{"formula": "CuO2Sn", "sg": "Pm", "case": "neutral Sn vacancy (site 2 of 3), supercell of 24 atoms", "xc": "PBE", "density of states within about 0.4 eV of the Fermi level [states/eV per atom]": 0.306}
{"formula": "CaSi2", "sg": "C2/m", "case": "substitutional Sr on the Ca site, site fraction 1/12", "xc": "r2SCAN", "density of states within about 0.4 eV of the Fermi level [states/eV per atom]": 0.243}
{"formula": "Li2N8Pd3S", "sg": "R-3m", "xc": "RPBE", "density of states within about 0.4 eV of the Fermi level [states/eV per atom]": 0.591}
{"formula": "Ga2NP", "sg": "P3m1", "case": "neutral N interstitial, supercell of 36 atoms", "xc": "LDA", "density of states within about 0.4 eV of the Fermi level [states/eV per atom]": 0.148}